Simulation summary

At the DFT-PBEsol level, a (11-20) film of MgTi3O6 (about 8 Å thick (on the ordered crystal's own axes), with Se for the outermost O) shows a mean NN distance of 2.035 Å, a vertical height h between the lowest and highest atoms of 8.828 Å and a separation between a replacement atom and the closest atom in the rest of the thin film of 2.429 Å.
At the DFT-r2SCAN level, a (10-11)-oriented surface of Au2Sn3 in R-3c (film thickness 11.7 Å) shows a mean NN distance of 2.729 Å, a film thickness (nucleus to nucleus) of 9.414 Å and a shortest interatomic distance of 2.704 Å.
At the DFT-r2SCAN level, a (100)-oriented surface of FePt4Ni3 in I4/mmm (film thickness 3.8 Å) shows a mean NN distance of 2.537 Å, a film thickness (nucleus to nucleus) of 1.906 Å and a shortest interatomic distance of 2.526 Å.
At the DFT-r2SCAN level, a (110)-oriented surface of Y2ScAg in P4/mmm (film thickness 4.9 Å) shows a mean NN distance of 2.973 Å, a film thickness (nucleus to nucleus) of 2.498 Å and a shortest interatomic distance of 2.948 Å.
According to DFT-r2SCAN, a (10-10)-oriented surface of TiTaAl in P6_3/mmc (film thickness 7.9 Å) has a mean NN distance of 2.634 Å, a film thickness (nucleus to nucleus) of 6.603 Å and a shortest interatomic distance of 2.619 Å.
According to DFT-r2SCAN, a (11-20)-oriented surface of C40 vanadium disilicide in P6_422 (film thickness 7.6 Å) has a mean NN distance of 2.448 Å, a film thickness (nucleus to nucleus) of 6.757 Å and a shortest interatomic distance of 2.396 Å.
At the DFT-PBEsol level, a (110)-oriented surface of ordered Hf1.5Zr0.5Co in Pmc2_1 (film thickness 3.8 Å) shows a mean NN distance of 2.497 Å, a film thickness (nucleus to nucleus) of 2.336 Å and a shortest interatomic distance of 2.469 Å.
According to DFT-r2SCAN, a (100)-oriented surface of SrAu2Zn2 in P4/nmm (film thickness 6.8 Å) has a mean NN distance of 2.700 Å, a film thickness (nucleus to nucleus) of 4.903 Å and a shortest interatomic distance of 2.501 Å.